First-principles data

zircon-type HfSiO₄, (P_Si–La_Hf) defect complex, charge +1, spin 1/2, about C2v symmetry, nucleus: Si with 4 O at 1.61 to 1.62 Å, 4.18 Å from the atom with the most spin, mean of 2 alike | DFT-HSE06 (remark: the isotropic part lacks core polarization) | principal ²⁹Si hyperfine value (smallest in size): 7.48 MHz | principal ²⁹Si hyperfine value (middle in size): 8.84 MHz | principal ²⁹Si hyperfine value (largest in size): 8.92 MHz
4H-SiC, (Mg_Si–F_C) defect complex, 4H polytype, charge 0, spin 1/2, on the hexagonal site of C and the quasi-cubic site of Si, about C1 symmetry, nucleus: Si with 4 C at 1.88 to 1.89 Å, 2.92 Å from the atom with the most spin | DFT-HSE06 (remark: this charge is never the stable one; the isotropic part lacks core polarization) | principal ²⁹Si hyperfine value (smallest in size): -32.9 MHz | principal ²⁹Si hyperfine value (middle in size): -33.6 MHz | principal ²⁹Si hyperfine value (largest in size): -40.6 MHz
zinc-blende SiGe (space group F-43m), Mn on Si's site, an ordered alloy, charge +1, spin 1, about Td symmetry, nucleus: Si with 4 Ge at 2.39 to 2.41 Å, 3.94 Å from the atom with the most spin, mean of 12 alike | DFT-HSE06 (remark: may be spin-contaminated; the isotropic part lacks core polarization) | principal ²⁹Si hyperfine value (smallest in size): -5.44 MHz | principal ²⁹Si hyperfine value (middle in size): -8.19 MHz | principal ²⁹Si hyperfine value (largest in size): -8.63 MHz
Si2N2O (space group Cmc21), Ni on Si's site, charge -2, spin 1, about C1 symmetry, nucleus: Si with 1 O at 1.57 Å and 3 N at 1.74 to 1.75 Å, 3.06 Å from the atom with the most spin | DFT-HSE06 (remark: the isotropic part lacks core polarization) | principal ²⁹Si hyperfine value (smallest in size): -7.21 MHz | principal ²⁹Si hyperfine value (middle in size): -7.55 MHz | principal ²⁹Si hyperfine value (largest in size): -9.91 MHz
zircon (ZrSiO₄), (Y_Zr–Al_Si) defect complex, charge -1, spin 1/2, about Cs symmetry, nucleus: Si with 4 O at 1.62 to 1.63 Å, 3.51 Å from the atom with the most spin, mean of 2 alike | DFT-HSE06 (remark: the isotropic part lacks core polarization) | principal ²⁹Si hyperfine value (smallest in size): 0.62 MHz | principal ²⁹Si hyperfine value (middle in size): 1.57 MHz | principal ²⁹Si hyperfine value (largest in size): 1.65 MHz
α-quartz SiO₂ (space group P3₂21, #154), (Kᵢ–Ga_Si) defect complex, charge +1, spin 1/2, about C1 symmetry, nucleus: Si with 4 O at 1.60 to 1.62 Å, 3.53 Å from the atom with the most spin | DFT-HSE06 (remark: HSE06, which gave the structure, may spread the hole too far; the isotropic part lacks core polarization) | principal ²⁹Si hyperfine value (smallest in size): 7.20 MHz | principal ²⁹Si hyperfine value (middle in size): 8.12 MHz | principal ²⁹Si hyperfine value (largest in size): 8.90 MHz
GaN, (Si_Ga–Li_Ga) defect complex, charge +1, spin 1, about C1 symmetry, nucleus: Si with 4 N at 1.73 to 1.80 Å, part of the defect, 3.87 Å from the atom with the most spin | DFT-HSE06 (remark: the isotropic part lacks core polarization) | principal ²⁹Si hyperfine value (smallest in size): 0.67 MHz | principal ²⁹Si hyperfine value (middle in size): 1.15 MHz | principal ²⁹Si hyperfine value (largest in size): 1.27 MHz
diamond cubic Si (space group Fd-3m), interstitial Rh, charge +1, spin 1, about Td symmetry, nucleus: Si with 4 Si at 2.35 Å, 4.75 Å from the atom with the most spin, mean of 4 alike | DFT-HSE06 (remark: the isotropic part lacks core polarization) | principal ²⁹Si hyperfine value (smallest in size): 0.90 MHz | principal ²⁹Si hyperfine value (middle in size): 1.16 MHz | principal ²⁹Si hyperfine value (largest in size): 1.16 MHz